Calculated properties

VASP (HSE06) run on NV⁻ in 3C-SiC at (+0.6, +0.6, 0)% strain finished: axial zero-field splitting (ZFS) constant D = 1833 MHz, rhombic zero-field splitting parameter E = 1.95 MHz
Our DFT code (PBE, 216 sites) run on NV⁻ in diamond at (+2, +0.6, 0)% strain finished: axial zero-field splitting (ZFS) constant D = 2102 MHz, dipolar hf parameter b (¹³C, C1) = 26.4 MHz